* monoclinic zirconium(IV) oxide, O vacancy defect, charge -1, spin 1/2, on the O site with 4 Zr at a mean 2.21 Å, about C1 symmetry, nucleus: Zr with 6 O at 2.03 to 2.32 Å, 3.31 Å from the atom with the most spin: PBEsol on HSE06 geometries (remark: hardly checked against measurements for such a metal; much of the isotropic part may be the PAW potential's error; the isotropic part is numerically unsure by about 3 MHz; the orbital term is left out, and may be large; the isotropic part lacks core polarization) ⁹¹Zr isotropic hyperfine coupling constant 7.02 MHz
* HfZrO4 (Pc), vacancy of Hf next to a vacancy of O, polar orthorhombic phase, Hf and Zr in alternate (001) planes, charge -3, spin 1/2, on the O site with 2 Hf and 1 Zr at a mean 2.11 Å, about C1 symmetry, nucleus: Zr with 7 O at 2.04 to 2.28 Å, 3.55 Å from the atom with the most spin: DD-PBE0 on HSE06 geometries (remark: hardly checked against measurements for such a metal; much of the isotropic part may be the PAW potential's error; the isotropic part is numerically unsure by about 3 MHz; the orbital term is left out, and may be large; the isotropic part lacks core polarization) ⁹¹Zr isotropic hyperfine coupling constant -17.9 MHz